According to r2SCAN meta-GGA, orthorhombic Ca-Au-Zn compound Ca$_{6}$Au$_{5}$Zn (Immm, No. 71) has a Ca–Au nearest-neighbor distance of 3.07 Å and a Ca–Zn nearest-neighbor distance of 3.14 Å.